First-principles data

- orthorhombic ScOCl (scandium oxychloride) (Pmmn), nanosheet, 2-layer: rVV10 (remark: doubtful) hole mass (harmonic mean over directions) 0.722 m_e
- orthorhombic Pt3La3P2 (Cmcm), (010) face, 11.0 Å slab: r2SCAN meta-GGA density of states within about 0.2 eV of the Fermi level 0.452 states/eV per atom
- HoVO4 (I41/a), (001) surface, 5.5 Å film: r2SCAN meta-GGA ionization potential 7.40 eV
- monoclinic Cd3PbSe2Te2 (Cm), Sb at the Se position (Sb_Se) (4-fold site), 1/8 substitution: r2SCAN meta-GGA (remark: doubtful) net spin moment of the cell 0.333 μB, largest spin moment on one atom 0.048 μB
- hexagonal Sn3TiSr (P6_3/mmc), (11-20) face, 6.9 Å slab: r2SCAN+SOC work function 4.20 eV
- La2InGaO6 (P21/c): GGA-PBEsol energy of formation -2.70 eV per atom
- tetragonal Bi2SnZn (I-42d): GGA-PBEsol (remark: without LO-TO splitting) top optical phonon 171 cm⁻¹
- BaP2O4H4 (P2/c), neutral Ba vacancy, 44-atom cell, from the pure elements: r2SCAN+D3(BJ) defect formation energy 12.10 eV
- monoclinic B7N4P3 (Cm), nanosheet, 2-layer: TASK (remark: doubtful) electron affinity 2.65 eV
- rhombohedral LaVO3 (lanthanum vanadite) (R-3c): GGA-PBEsol (remark: not the ground state) density of states within about 0.4 eV of the Fermi level 0.496 states/eV per atom, spin polarisation near the Fermi level 81.83 %, largest spin moment on one atom 1.375 μB [experiment: LaVO3 (distorted perovskite): ordered moment 1.3 μB (for V, 4.2 K, neutron diffraction)]
- NiSi2 (nickel disilicide), (311)-oriented film, roughly 15 angstroms thick: DFT-LDA computed band gap 0.00 eV
- tetragonal Ni2ZrSi2 (I4/mmm), Ta at the Zr position (Ta_Zr), 1/5 substitution: PET-OMAD-S (machine-learned potential) substitution energy 1.62 eV